{"formula": "(2×1) reconstruction of clean Si(001)", "case": "band of the wag of GeH2 bonded to Ge (mixed with the rock of GeH2 bonded to Ge; the lower in wavenumber of 2 such; one mode per cell) at the reacting site after the step Ge2H6(g) → Ge2H5* + H* (at the two atoms of one dimer (bare Ge and bare Ge)), 2.4 nm² cell", "xc": "DFT-PBEsol", "remark": "not checked against measurements; the product may have lower forms; rough, from few k-points", "infrared band strength per cell, summed over the two in-plane axes [km/mol]": 190}
{"formula": "hydroxylated hexagonal La2O3(0001) at a coverage of 10.0 OH per nm²", "case": "band of the bend of OH bonded to three La (the highest in wavenumber of 3 such; one mode per cell) at the reacting site before the step O-HfCl3* + H2O → O-HfCl2(OH)* + HCl (earlier: HfCl4 binds at O-H and loses Cl as HCl), 1.2 nm² cell", "xc": "DFT-PBEsol", "remark": "not checked against measurements; one of several forms of this termination", "IR intensity per cell with the field normal to the surface [km/mol]": 0.2}
{"formula": "clean (0001) face of α-phase Al2O3", "case": "band of the Si-O stretch of O bonded to three Al and Si (mixed with the symmetric Al-O stretch of O bonded to three Al and Si; one mode per cell) at the reacting site after the step SiMe2(NMe2)2 → SiMe2(NMe2)* + NMe2*, 1.4 nm² cell", "xc": "rev-vdW-DF2", "remark": "not checked against measurements; other bonds also changed, which the equation doesn't show; the product may have lower forms", "IR intensity per cell with the field normal to the surface [km/mol]": 91}
{"formula": "amorphous InGaZnO4 slab bearing 6.9 OH per square nanometer of surface", "case": "band of the torsion of OH bonded to Ga (one mode per cell) at the reacting site before the step O-H* + SiH3(NiPr2) → O-SiH3* + HNiPr2, 1.2 nm² cell", "xc": "rev-vdW-DF2", "remark": "not checked against measurements; one small patch, and a learned potential made the glass", "IR intensity per cell with the field normal to the surface [km/mol]": 16}
{"formula": "hydroxylated α-cristobalite SiO2(101) (single silanols, 4.9 OH/nm²)", "case": "band of the bend of OH bonded to Si (mixed with the Si-O stretch of OH bonded to Si; 2 modes per cell) at the reacting site before the step O-SiMe3* + ZnEt2 → O-ZnEt* + SiMe3Et (earlier: SiMe3(NMe2) binds at O-H and loses NMe2 as HNMe2), 1.6 nm² cell", "xc": "DFT-PBEsol", "remark": "not checked against measurements", "IR intensity per cell with the field normal to the surface [km/mol]": 200}
{"formula": "β-Si3N4(0001) with 6.0 NH2 and 6.0 NH per nm²", "case": "band of the antisymmetric C-H stretch of CH3 bonded to N (mixed with the antisymmetric C-H stretch of CH3 bonded to C; the higher in wavenumber of 2 such; 2 modes per cell) at the reacting site after the step N-H* + Mo(NtBu)2(NMe2)2 → N-Mo(NtBu)2(NMe2)* + HNMe2, 1.5 nm² cell", "xc": "rev-vdW-DF2", "remark": "not checked against measurements; the product may have lower forms", "IR intensity per cell with the field normal to the surface [km/mol]": 7.0}
{"formula": "hydroxylated m-HfO2(-111) surface (OH coverage: 2.3 nm⁻² terminal, 2.3 nm⁻² bridging)", "case": "band of the O-H stretch of hydrogen-bonded OH bonded to two Hf (the 2nd highest in wavenumber of 3 such; one mode per cell) at the reacting site after the step O-H* + TiCl4 → O-TiCl3* + HCl, 1.3 nm² cell", "xc": "rev-vdW-DF2", "remark": "not checked against measurements; the product may have lower forms", "IR intensity per cell with the field normal to the surface [km/mol]": 16}
{"formula": "bare Ir(111)", "case": "band of the antisymmetric C-H stretch of CH3 bonded to C (2 modes per cell) at the reacting site after the step Ru(EtCp)2 → C14H17Ru* + H* (Ru(EtCp)2 dissociates at a C-H bond of an ethyl's CH3), 1.0 nm² cell", "xc": "rev-vdW-DF2", "remark": "not checked against measurements; the product may have lower forms", "IR intensity per cell with the field normal to the surface [km/mol]": 4.7}
{"formula": "bare Mo(110)", "case": "band of the symmetric Mo-O stretch of O bonded to C and two Mo (mixed with the skeletal bend at O bonded to C and two Mo; one mode per cell) at the reacting site after the step OMe* → H2C=O* + H* (earlier: OMe is adsorbed alone), 1.1 nm² cell", "xc": "rev-vdW-DF2", "remark": "not checked against measurements; the product may have lower forms", "IR intensity per cell with the field normal to the surface [km/mol]": 4.0}
{"formula": "bare rhodium (111) substrate", "case": "band of the Rh-O stretch of O bonded to Mo and Rh (2 modes per cell) at the reacting site after the step MoO2Cl2 → MoO2Cl* + Cl*, 1.0 nm² cell", "xc": "rev-vdW-DF2", "remark": "not checked against measurements; the product may have lower forms", "IR intensity per cell with the field normal to the surface [km/mol]": 3.5}
{"formula": "bare MgO(100)", "case": "band of the rock of CH3 bonded to N (the 2nd highest in wavenumber of 3 such; one mode per cell) at the reacting site after the step SiMe3(NMe2) → SiMe3* + NMe2*, 1.4 nm² cell", "xc": "r2SCAN+rVV10", "remark": "not checked against measurements; the product may have lower forms", "IR intensity per cell with the field normal to the surface [km/mol]": 7.9}
{"formula": "GaAs(110) surface with each top-layer Ga capped by one OH and each top-layer As by one H", "case": "band of the Ga-O stretch of OH bonded to Ga (5 modes per cell) at the reacting site before the step O-H* + MoO2Cl2 → O-MoO2Cl* + HCl, 1.4 nm² cell", "xc": "r2SCAN+rVV10", "remark": "not checked against measurements", "IR intensity per cell with the field normal to the surface [km/mol]": 83}
{"formula": "O/Ru(0001) at θ = 1/4 ML, hcp hollow sites, (2×2)", "case": "band of the symmetric W-F stretch of F bonded to W (one mode per cell) at the reacting site after the step WF6 → WF5* + F*, 1.0 nm² cell", "xc": "DFT-PBEsol", "remark": "not checked against measurements; the product may have lower forms", "IR intensity per cell with the field normal to the surface [km/mol]": 130}